Computed values

| Crystal | Space group | Theory | Result |
|---|---|---|---|
| LiMgInO3 | Imm2 | DFT (PBEsol) | Voigt–Reuss–Hill shear modulus 82.63 GPa; Hill-averaged Young's modulus 205.4 GPa; Hill-averaged Poisson ratio 0.243; v$_L$ (polycrystal) 6.817 km s⁻¹; polycrystalline shear wave velocity 3.971 km s⁻¹ |
| Ru3CuAl4 | Pmmm | MACE-MPA-0 (machine-learned potential) | Voigt–Reuss–Hill shear modulus 103.5 GPa; Hill-averaged Young's modulus 260.7 GPa; Hill-averaged Poisson ratio 0.259; v$_L$ (polycrystal) 6.600 km s⁻¹; polycrystalline shear wave velocity 3.763 km s⁻¹; Debye temperature (elastic) 523.2 K |
| ScCu$_2$GaO$_4$ | P-3m1 | DFT (PBEsol) | Voigt–Reuss–Hill shear modulus 50.15 GPa; Hill-averaged Young's modulus 135.7 GPa; c$_{11}$ 215.7 GPa; c$_{12}$ 80.74 GPa; c$_{13}$ 109.0 GPa |
| RbAgCdTe$_2$ | I-4m2 | PET-MAD-S 1.6+D3(BJ) (machine-learned potential) | Voigt–Reuss–Hill shear modulus 9.30 GPa; Hill-averaged Young's modulus 24.79 GPa; c$_{11}$ 49.21 GPa; c$_{12}$ 11.34 GPa; c$_{13}$ 15.42 GPa; c$_{33}$ 40.00 GPa |
| In$_2$Al$_3$GaP$_4$Sb$_2$ | Cm | PET-OMat-S (machine-learned potential) | Voigt–Reuss–Hill shear modulus 30.59 GPa; Hill-averaged Young's modulus 77.94 GPa; Γ-point frequency of the computational cell's topmost phonon branch 400.1 1/cm; formation energy referenced to the Cm phases of InGa$_2$P$_2$Sb and InAl$_2$P$_2$Sb 0.566 meV atom⁻¹; Hill-averaged Poisson ratio 0.274; empirical-model Hv 4.619 GPa |
| Cd4SnSe5 | I4/mmm | PET-OMat-S (machine-learned potential) | Voigt–Reuss–Hill shear modulus 27.03 GPa; Hill-averaged Young's modulus 69.65 GPa; c$_{11}$ 87.70 GPa; c$_{12}$ 41.52 GPa; c$_{13}$ 33.72 GPa; c$_{33}$ 100.7 GPa |
| Ca$_2$PI | R-3m | DFT (LDA) | Voigt–Reuss–Hill shear modulus 25.84 GPa; Hill-averaged Young's modulus 64.10 GPa; c$_{11}$ 83.59 GPa; c$_{12}$ 23.73 GPa; c$_{13}$ 23.93 GPa |
| HfNb2Mo3 | Amm2 | PET-MAD-S 1.6 (machine-learned potential) | Voigt–Reuss–Hill shear modulus 63.34 GPa; Hill-averaged Young's modulus 167.0 GPa; Hill-averaged Poisson ratio 0.318; v$_L$ (polycrystal) 4.769 km s⁻¹; polycrystalline shear wave velocity 2.463 km s⁻¹; Debye temperature (elastic) 317.5 K |
| TiHfGa6 | P4/mmm | PET-OMat-S (machine-learned potential) | Voigt–Reuss–Hill shear modulus 35.31 GPa; Hill-averaged Young's modulus 93.46 GPa; c$_{11}$ 134.2 GPa; c$_{12}$ 66.78 GPa; c$_{13}$ 66.23 GPa; c$_{33}$ 127.5 GPa |
| Ni$_7$Au | Fm-3m | EAM (force field) | Voigt–Reuss–Hill shear modulus 69.46 GPa; Hill-averaged Young's modulus 183.2 GPa; c$_{11}$ 221.7 GPa; c$_{12}$ 141.9 GPa; c$_{44}$ 100.6 GPa; Hill-averaged Poisson ratio 0.319 |
| Cu$_5$Bi | C2/m | PET-MAD-S 1.6 (machine-learned potential) | Voigt–Reuss–Hill shear modulus 13.63 GPa; Hill-averaged Young's modulus 39.07 GPa; Hill-averaged Poisson ratio 0.433; v$_L$ (polycrystal) 3.378 km s⁻¹; polycrystalline shear wave velocity 1.160 km s⁻¹; Debye temperature (elastic) 161.5 K |
| CaSc$_2$AlO | P4/mmm | SevenNet-0 (machine-learned potential) | Voigt–Reuss–Hill shear modulus 45.05 GPa; Hill-averaged Young's modulus 115.3 GPa; c$_{11}$ 145.3 GPa; c$_{12}$ 74.14 GPa; c$_{13}$ 49.38 GPa; c$_{33}$ 150.9 GPa |
| CuIr$_3$ | Cmmm | SevenNet-l3i5 (machine-learned potential) | Voigt–Reuss–Hill shear modulus 92.23 GPa; Hill-averaged Young's modulus 250.1 GPa; Γ-point frequency of the computational cell's topmost phonon branch 198.3 1/cm; Hill-averaged Poisson ratio 0.356; v$_L$ (polycrystal) 4.660 km s⁻¹; polycrystalline shear wave velocity 2.205 km s⁻¹ |
| Nb$_4$Pt | R-3m | PET-OMat-S (machine-learned potential) | Voigt–Reuss–Hill shear modulus 59.21 GPa; Hill-averaged Young's modulus 160.7 GPa; c$_{11}$ 263.1 GPa; c$_{12}$ 160.2 GPa; c$_{13}$ 137.2 GPa; c$_{33}$ 290.5 GPa |
| NaInSTe | Cc | DFT (PBEsol) | Voigt–Reuss–Hill shear modulus 6.39 GPa; Hill-averaged Young's modulus 17.53 GPa; Hill-averaged Poisson ratio 0.371; v$_L$ (polycrystal) 2.802 km s⁻¹; polycrystalline shear wave velocity 1.270 km s⁻¹ |
| In$_3$Al$_4$As$_7$ | R3m | PET-OMat-S (machine-learned potential) | Voigt–Reuss–Hill shear modulus 31.53 GPa; Hill-averaged Young's modulus 79.97 GPa; c$_{11}$ 103.8 GPa; c$_{12}$ 36.14 GPa; c$_{13}$ 30.60 GPa; c$_{33}$ 115.7 GPa |